Computed values

r2SCAN predicts that CrTa2O6 [P42/mnm] has a computed energy band gap of 0.26 eV.
r2SCAN predicts that a (310) slab of FeNb2B2 [P4/mbm] has a work function of 4.26 eV.
strained cells' levels (r2SCAN, without spin-orbit coupling) predicts that AlGaAsP [R3m] has a DP constant for holes of 3.5 eV.
r2SCANh predicts that NbCuO3 [C2/m] has a high-frequency dielectric constant ε∞ of 5.05, a frequency of the lowest Γ-point optical mode of 40 cm^-1 and a maximum phonon frequency ω_max at Γ (with NAC) of 950 cm^-1.